DFT results

Ce2Si7 (space group Cmmm) was studied in mBEEF (remark: doubtful: it includes the strain energy of another functional's geometry), where its E_f equals -0.2 eV/atom.
Within LDA, B5P2AsBiSb (space group P1) is found to have a hole effective mass mh* harmonically averaged over directions of 0.347 mₑ.
Sb substituting for Si (site 4 of 4) in Hf2PdNiSi4 (space group Pm) (1 in 16) was studied in HSE06, where its energy of substitution equals 0.4 eV.
A (010) slab of TiNi2CuAl2 (space group Amm2) (6.3 Å slab) was studied in r2SCAN+rVV10 (remark: doubtful: it includes the strain energy of another functional's geometry), where its surface energy per unit area equals 1.9 J/m².
Within HSE06, Sr4Pt2Cd6AlGa7 (space group I-42m) is found to have a mean atomic volume of 23 Å³ per atom.
A (110) slab of Ti3WCo2 (space group P4/mmm) (8.6 Å slab) was studied in HSE06, where its electron work function equals 4.4 eV.
LaRuPdSi2 (space group I-4m2) was studied in vdW-DF2 (remark: doubtful: it includes the strain energy of another functional's geometry), where its E_f equals -0.6 eV/atom.
Within SG4, Cs2SrSn2Se4 (space group C2/m) is found to have an E_f of -1.1 eV/atom.
Within PET-OMat-S (machine-learned potential), a neutral vacant N site (Va(N)) (site 3 of 3) in Hf4ZrC2N3 (space group I4mm) (50-atom simulation cell, with respect to the elemental phases) is found to have a formation energy of 3.7 eV.
Within TM, Sn incorporated on the Mg sublattice (Sn(Mg)) in Mg3Zr4 (space group P6_3/m) (1 in every 12 substituted) is found to have a N(E) within ~0.4 eV of EF of 0.835 states/eV per atom.
Ag6AsPO6 (space group R3) was studied in AM05 (remark: doubtful: it includes the strain energy of another functional's geometry), where its E_f equals -0.6 eV/atom.
Within r2SCAN, Zn substituting for Pt in PtPd2Ni9 (space group P4/mmm) (1 in 4) is found to have an energy of substitution of -0.1 eV.